Calculated properties

Task: estimate the PET-OMat-S (machine-learned potential) result for the scandium indium nitride Sc₄In₃N₇ (C2/m, no. 12).
Answer: incompressibility 179 GPa

Task: estimate the r²SCAN result for matlockite-type LaOI.
Answer: incompressibility 23 GPa

Task: estimate the PET-OMAD-S (machine-learned potential) result for B1 TiC.
Answer: incompressibility 277 GPa
Measurements on it find a bulk modulus of 241 GPa (single crystal, 298 K).

Task: estimate the GGA-PBE result for ordered Sn₀.₂₅Si₀.₇₅ (P-4m2, no. 115) (lattice parameters set to GeSi₃ values).
Answer: incompressibility 111 GPa

Task: estimate the PET-OMAD-S (machine-learned potential) result for Ti2WAl5 (Pmm2).
Answer: incompressibility 123 GPa

Q: What does MACE-MPA-0 (machine-learned potential) give for CaPtCdSn intermetallic (Amm2, no. 38)?
A: The incompressibility is 62 GPa.

Task: estimate the GGA-PBEsol result for NaO₃F (P2₁3, no. 198).
Answer: incompressibility 28 GPa

Q: What does MACE-MPA-0 (machine-learned potential) give for the potassium lanthanum niobium oxide KLaNb₂O₆ (P4/mmm, no. 123)?
A: The incompressibility is 176 GPa.

Q: What does GFN1-xTB (tight binding) give for ordered AlP₀.₅As₀.₅ (R3m, no. 160)?
A: The incompressibility is 68 GPa.

Task: estimate the PBE+D3(BJ) result for NaCl-type LaS.
Answer: incompressibility 88 GPa
Experiment gives it a bulk modulus of 83 GPa (fcc).

Q: What does PET-MAD-S 1.6 (machine-learned potential) give for the indium gallium sulfide InGaS₃ (Cm, no. 8) (remark: doubtful: it relaxed to a cell whose proportions differ from the given one's by over 8%)?
A: The incompressibility is 46 GPa.

Task: estimate the PET-OMat-S (machine-learned potential) result for RuCuNb₂ intermetallic (P4/mmm, no. 123).
Answer: incompressibility 189 GPa